W3MoTe2Se6 (P-6m2, hexagonal), at a temperature of 600 K
functional: r2SCAN+rVV10
κL along a: 21 W/(m K)
phonon thermal conductivity along b: 21 W/(m K)
LTC along the c-axis: 0.44 W/(m K)